compound	space group	system	theory	remark	result
pair of neutral Sr and W atoms in vacuum	-	lowest electronic state found, positive if the W end is positive	scalar-relativistic r²SCAN	-	μ at 1.4 Å separation -0.64 D; μ at 1.5 Å separation -1.00 D; μ at 1.6 Å separation -1.61 D; μ at 1.8 Å separation -3.13 D; μ at 2 Å separation -5.45 D; μ at 2.2 Å separation -5.26 D
α-quartz SiO2	P3_221, #154	F interstitial next to a B atom occupying a Si lattice site, charge -1, spin 1/2, about C1 symmetry, nucleus: O with 2 Si at 1.66 to 1.84 Å, part of the defect and with the most spin	HSE06	-	Fermi contact hyperfine coupling a_iso of ¹⁷O -10.6 MHz; A_dip(¹⁷O) (A∥ = A_iso + 2A_dip) -86.7 MHz; net unpaired spin inside the atomic Voronoi polyhedron 0.512 electrons; l = 0 projected spin population in the atom's PAW sphere 0.006 electrons; p-orbital spin population in the atom's PAW sphere 0.442 electrons
low-density amorphous InGaZnO4 (mass density 5.24 g/cm³) containing an H_i defect	-	-	HISS + transition-state theory with r²SCAN prefactors	a learned potential made the glass; the activation energy is too high, to judge by measurements	standard deviation over samples of the activation energy of the defect's diffusivity at charge +1, 100 to 400 °C 0.19 eV
Mo(CCHCHCHCHCH)(C6H6) (with cyclic CCHCHCHCHCH) adsorbed on the Mo(321) slab	-	-	r²SCAN+rVV10//rev-vdW-DF2	the same calculation in rev-vdW-DF2 missed its lab check	formation energy referenced to solid Mo and gas-phase CH4 and H2 10.19 eV
fluorinated monoclinic HfO2(-111), with 18.3 F per nm²	-	C atom (in CH3Al; bonded to 3 H and Al) of reacted AlMe3 (split into CH3Al (on F) and C2H6 (with no bond to the surface)), coverage 0.76 per nm²	r²SCAN ΔSCF on r²SCAN+rVV10 geometries	its lab check passed, but had no case like this; the surface is metastable, as it has a lower form; other products may be lower	EB(C 1s) (adsorbate-free surface E_vac = 0, calibrated to one experimental line) 290.85 eV
CH3N(CH)NH2* → CH3NCH* + NH2* on Ru(0001)	-	-	harmonic transition-state theory on RPBE//rev-vdW-DF2	-	log10(kf/s⁻¹) at 200 °C 11.8; log10(kf/s⁻¹) at 300 °C 12.1; log10(kf/s⁻¹) at 400 °C 12.3; log10 kb (s⁻¹ per site, unit coverages) at 300 °C -4.0
OH- and H-passivated Si(100)-2×1 (one of each per dimer, OH lining one side of the row and H the other)	-	C atom (in C4F5; bonded to 2 C and F) of reacted hexafluorobutadiene (split into C4F5 (on Si) and F (on Si)), coverage 0.85 per nm²	r²SCAN+rVV10	other products may be lower	length of the shortest carbon–carbon bond 1.33 Å; max. C-C bond distance 1.45 Å; C-F bond distance 1.36 Å; z coordinate relative to the highest non-hydrogen atom of the slab without adsorbate 1.1 Å